tetragonal (P42/nmc) HfO2 with Sr on 3.12% of the cation sites and compensating vacancies on 1.56% of the O sites (clamped to the polar phase's (111) plane at +2% biaxial strain, in its own lowest orientation, one quasi-random Hf31SrO63 cell) was studied in r2SCAN+rVV10 (remark: the tetragonal cell is distorted, and is tetragonal only on average), where its average transverse effective charge Z*_T of Sr equals 2.62 e, its average transverse effective charge Z*_T of Hf equals 5.18 e and its average transverse effective charge Z*_T of O equals -2.59 e.
monoclinic (P21/c) ZrO2 with Sr on 3.12% of the cation sites and compensating vacancies on 1.56% of the O sites (clamped to the polar phase's (111) plane at +3% biaxial strain, in its own lowest orientation, one quasi-random Zr31SrO63 cell) was studied in r2SCAN+rVV10, where its average transverse effective charge Z*_T of Sr equals 2.69 e, its average transverse effective charge Z*_T of Zr equals 5.29 e and its average transverse effective charge Z*_T of O equals -2.64 e.
Within r2SCAN+rVV10, monoclinic Hf₀.₅Zr₀.₅O₂, space group P21/c, doped with strontium (3.12% of cation sites) and containing 1.56% compensating oxygen vacancies (clamped to the polar phase's (111) plane at +1% biaxial strain, in its own lowest orientation, one quasi-random Zr16Hf15SrO63 cell) is found to have an average transverse effective charge Z*_T of Sr of 2.68 e, an average transverse effective charge Z*_T of Hf of 5.18 e, an average transverse effective charge Z*_T of Zr of 5.25 e and an average transverse effective charge Z*_T of O of -2.61 e.
Within r2SCAN+rVV10, strontium-doped tetragonal HfO₂ (space group P42/nmc) with Sr on 6.25% of its cation sites and compensating vacancies on 3.12% of its O sites (clamped to the polar phase's (001) plane at 0% biaxial strain, in its own lowest orientation, one quasi-random Hf30Sr2O62 cell) (remark: the tetragonal cell is distorted, and is tetragonal only on average) is found to have an average transverse effective charge Z*_T of Sr of 2.60 e, an average transverse effective charge Z*_T of Hf of 5.18 e and an average transverse effective charge Z*_T of O of -2.59 e.
Within r2SCAN+rVV10, strontium-doped tetragonal Hf₀.₅Zr₀.₅O₂ (space group P42/nmc) with Sr on 6.25% of its cation sites and compensating vacancies on 3.12% of its O sites (clamped to the polar phase's (111) plane at 0% biaxial strain, in its own lowest orientation, one quasi-random Hf15Zr15Sr2O62 cell) (remark: the tetragonal cell is distorted, and is tetragonal only on average) is found to have an average transverse effective charge Z*_T of Sr of 2.58 e, an average transverse effective charge Z*_T of Hf of 5.25 e, an average transverse effective charge Z*_T of Zr of 5.32 e and an average transverse effective charge Z*_T of O of -2.64 e.